DFT results

Within DFT (r2SCAN), hexagonal LaMg<sub>5</sub> (space group P6/mmm) is found to have a NN Mg–Mg separation of 3.03 Å and a shortest La–Mg bond length of 3.50 Å.

Within DFT (r2SCAN), tetragonal H<sub>2</sub>RbS<sub>2</sub>Tl (space group I4/m) is found to have an in-plane electron effective mass m*<sub>ab</sub> of 0.36 m₀ and an effective electron mass in the c direction of 0.27 m₀.